Computed values

DFT (PBE) run on β-CoGa, on the lattice of CoAl finished: density of states within about 0.2 eV of the Fermi level = 0.597 states/eV per atom, mean Fermi velocity = 2.609 10⁵ m/s, largest spin moment on one atom = 0.000 μB, Drude plasma energy (mean over directions) = 4.196 eV, resistivity times mean free path, ρλ (mean over directions) = 13.98 10⁻¹⁶ Ω m²
DFT (PBEsol) run on HfAuGe (P-62m), at 2 GPa finished: density of states within about 0.2 eV of the Fermi level = 0.597 states/eV per atom
PW91 run on ThCr2Si2-type BaRh2As2 finished: density of states within about 0.2 eV of the Fermi level = 0.740 states/eV per atom
PW91 run on A15 V3Si, -1% biaxial strain in the (001) plane finished: density of states within about 0.2 eV of the Fermi level = 1.444 states/eV per atom
DFT (PBEsol) run on Ni3Sn4 (C2/m), +1% biaxial strain in the (001) plane, other dimensions held finished: density of states within about 0.2 eV of the Fermi level = 0.424 states/eV per atom, energy relative to the unstrained cell = 2.685 meV/atom, mean in-plane stress, positive in tension = 2.473 GPa
SCAN run on ordered W0.25Mo0.75 (P2/m), +4.5% uniaxial strain along [100], other dimensions held finished: density of states within about 0.2 eV of the Fermi level = 0.520 states/eV per atom, mean Fermi velocity = 7.505 10⁵ m/s
r2SCAN meta-GGA run on NiAs-type AlAs (P63/mmc) finished: density of states within about 0.2 eV of the Fermi level = 0.148 states/eV per atom, energy relative to the zinc blende structure = 323.7 meV/atom
DFT (PBEsol) run on Ta2NbW2C5 (R-3m) finished: density of states within about 0.2 eV of the Fermi level = 0.323 states/eV per atom
LAK run on Co3PtSi4 (R3) finished: density of states within about 0.2 eV of the Fermi level = 0.432 states/eV per atom
DFT (PBEsol) run on CoMoS2Se2, sheet, +3% uniaxial strain in its plane, at right angles to a shortest lattice vector finished: density of states within about 0.2 eV of the Fermi level = 0.552 states/eV per atom, spin polarisation near the Fermi level = 54.13 %, largest spin moment on one atom = 0.749 μB
DFT (PBEsol) run on FeRhNi2 (F-43m) finished: density of states within about 0.2 eV of the Fermi level = 1.327 states/eV per atom, mean Fermi velocity = 1.750 10⁵ m/s, largest spin moment on one atom = 2.917 μB
WC run on AgCu2Al (F-43m), at 3 GPa finished: density of states within about 0.2 eV of the Fermi level = 0.257 states/eV per atom, mean Fermi velocity = 12.69 10⁵ m/s